DFT-PBE run on triclinic RuP4, (001) facet, 11.7 Å slab finished: mean distance to the nearest neighbour = 2.230 Å, distance between the film's outermost nuclei = 10.80 Å, shortest distance between two atoms = 2.197 Å
DFT-PBEsol run on 2H-AlP, neutral Va_P center, 36 atoms per supercell finished: mean outward shift of the defect site's first shell of neighbours = -0.214 Å, largest shift of a host atom = 0.316 Å